DFT results

crystal & space group & case & theory & remark & work function Φ [eV] \\
\hline
Zr$_{2}$Ge & - & (100) slab, about 8 Å thick, with Sb for the outermost Ge & GAM & - & 3.58 \\
Sc3Rh2Al & P4/mmm & (101) surface, 12.3 Å film & r²SCAN & - & 3.56 \\
NbCrN & P4/nmm & (110) surface, 10.6 Å film & mBEEF & - & 3.76 \\
Mg$_{5}$Sc$_{3}$ & No. 139 & (100) facet, 12.6 Å film & LDA & - & 3.21 \\
LaAg$_{2}$Zn$_{2}$ & No. 139 & (100) facet, 8.5 Å film & LDA & - & 3.85 \\
TaRuAu & No. 107 & (110) facet, 11.7 Å film & r²SCAN+rVV10+SOC & - & 4.94 \\
CrCu$_{8}$ & No. 139 & (001) facet, 7.3 Å film & HSE & - & 4.22 \\
Ba$_{3}$Sn$_{2}$ & No. 96 & (100) facet, 13.1 Å film & GGA-PBEsol & - & 2.69 \\
Li$_{2}$CuSn$_{2}$ & - & (001) slab, about 10 Å thick, with In for the outermost Li & SCAN+rVV10 & - & 4.41 \\
Yb3Co & Pnma & (100) surface, 14.3 Å film & TM & - & 2.86 \\
MgSnP & - & (10-11) slab, about 8 Å thick (on the ordered crystal's own axes), with Si for the outermost Sn & LDA & - & 4.79 \\
TiVC & No. 160 & (11-20) facet, 4.5 Å film & r²SCAN & - & 3.26 \\
Ti$_{2}$Ir$_{3}$Sn$_{2}$ & No. 160 & (11-20) facet, 4.4 Å film & r²SCAN & - & 4.20 \\
TiFeCuAl & F-43m & (110) surface, 8.3 Å film & rMS-RPBEl & doubtful & 4.21 \\
Ti$_{3}$Mo$_{2}$Zn & - & (101) slab, about 9 Å thick ({310} on the underlying cubic axes) & vdW-DF-cx & - & 2.91 \\
ScAgGa & P-62m & (10-10) surface, 19.2 Å film & GGA-PBEsol & - & 3.92 \\
Y2Rh3Si & P63/mmc & (10-10) surface, 4.7 Å film & SG4 & - & 3.16 \\
ZnGa4Al5 & P2/m & (110) surface, 6.1 Å film & HSE & - & 4.39 \\
AuCrTe2 & R-3m & (10-10) surface, 3.4 Å film & HSE & - & 5.14 \\
NiSn6Bi & C2/m & (110) surface, 3.4 Å film & r²SCAN+rVV10 & doubtful & 4.57 \\
Zr$_{6}$CuAs$_{2}$ & No. 189 & (10-10) facet, 12.8 Å film & HSE & - & 3.59 \\
InAlSe$_{3}$ & - & As-on-Se substitution (As$_\text{Se}$) (next to 3 Al) in a sheet, 8.33% As & HSEsol & doubtful & 6.56 \\
Ag$_{2}$Te$_{3}$S & No. 9 & (010) facet, 6.0 Å film & WC & - & 4.56 \\
Sr$_{2}$Pt$_{4}$Si$_{3}$ & No. 119 & (100) facet, 6.2 Å film & HSE & - & 3.78 \\
SrNi$_{2}$Ge$_{2}$ & No. 139 & (101) facet, 11.5 Å film & r²SCAN+rVV10 & - & 4.48 \\
Mg$_{4}$Rh$_{2}$Ag$_{3}$ & No. 164 & (10-10) facet, 15.4 Å film & LDA & - & 3.91 \\
AgIn$_{4}$ & No. 87 & (001) facet, 7.3 Å film & r²SCAN & doubtful: the cell's symmetry or starting geometry may have kept it from a lower structure & 4.18 \\
Ti$_{2}$CuH$_{2}$ & No. 139 & (100) facet, 6.2 Å film & HSEsol & - & 4.03 \\
ZrWSi & - & (001) slab, about 8 Å thick (on the ordered crystal's own axes), with Ti for the outermost Zr & vdW-DF-cx & - & 4.25 \\
RhNi$_{3}$ & No. 59 & (100) facet, 8.2 Å film & r²SCAN & - & 4.97 \\
LaPdAuGe$_{2}$ & - & (100) slab, about 9 Å thick (on the ordered crystal's own axes), with Ag for the outermost Au & HSE & - & 4.12 \\
tantalum(II) oxide & No. 221 & (110) facet, 6.9 Å film & r²SCAN & - & 3.40 \\